Simulation summary

r2SCAN on r2SCAN+rVV10 geometries predicts that intact adsorbed SiF2 on Ru(0001), with a quarter layer of O in hcp hollows (2×2) (coverage 0.99 per nm²) (remark: a bond of the surface opens) has a work function of the adsorbate-covered surface of 5.80 eV.

r2SCAN on r2SCAN+rVV10 geometries predicts that intact adsorbed WF6 on TaN(100) (cubic, clean, distorted) (coverage 0.65 per nm²) (remark: the thin slab distorts; the surface is metastable, as it has a lower form; a lower magnetic state wasn't used; a bond of the surface opens) has a work function of the adsorbate-covered surface of 4.67 eV.

r2SCAN on r2SCAN+rVV10 geometries predicts that reacted SiH2I2 (split into SiH2 (on N) and 2 × I (with no bond to the surface)) on (111) surface of TiN with a full NH overlayer where the next nitrogen layer would lie (coverage 1.08 per nm²) (remark: an idealized termination; other products may be lower) has a work function of the adsorbate-covered surface of 6.10 eV.

r2SCAN on r2SCAN+rVV10 geometries gives intact adsorbed NiCp2 on bare Mo(110) (coverage 0.89 per nm²) (remark: partly dissociated, with a bond stretched by over 18%; at best metastable, as a reacted form is lower) a work function of the adsorbate-covered surface of 3.51 eV.

r2SCAN on r2SCAN+rVV10 geometries gives reacted SiH2Cl2 (split into Cl2Si (on Pd) and 2 × H (on Pd)) on clean Pd(111) (coverage 0.95 per nm²) (remark: other products may be lower) a work function of the adsorbate-covered surface of 5.42 eV.

r2SCAN on r2SCAN+rVV10 geometries gives intact adsorbed HI on clean Rh(111) (coverage 1.01 per nm²) (remark: at best metastable, as a reacted form is lower) a work function of the adsorbate-covered surface of 4.47 eV.

r2SCAN on r2SCAN+rVV10 geometries predicts that intact adsorbed SOCl2 on Ir(111), with a quarter layer of O in fcc hollows (2×2) (coverage 0.98 per nm²) (remark: at best metastable, as a reacted form is lower) has a work function of the adsorbate-covered surface of 5.85 eV.

r2SCAN on r2SCAN+rVV10 geometries predicts that the adsorbed product of the step CCTBA → CO* + C11H10Co2O5* (CCTBA dissociates at its Co-C bond) on clean Pt(111) (coverage 0.94 per nm²) (remark: the program warned about the relaxation's electronic state; the product may have lower forms) has a work function of the adsorbate-covered surface of 5.29 eV.

r2SCAN on r2SCAN+rVV10 geometries gives the adsorbed product of the step Mo(CO)6 → Mo(CO)5* + CO* on clean Ta(110) (coverage 0.81 per nm²) (remark: the product may have lower forms) a work function of the adsorbate-covered surface of 5.04 eV.

r2SCAN on r2SCAN+rVV10 geometries predicts that the adsorbed product of the step NMe2* → NMe* + CH3* (earlier: NMe2 is adsorbed alone) on bare W(110) (coverage 0.88 per nm²) (remark: the product may have lower forms) has a work function of the adsorbate-covered surface of 4.36 eV.

r2SCAN on r2SCAN+rVV10 geometries predicts that the adsorbed product of the step NH3 → NH2* + H* (NH3 dissociates at a bond to H) on clean Cu(110) (coverage 0.93 per nm²) (remark: the product may have lower forms) has a work function of the adsorbate-covered surface of 4.34 eV.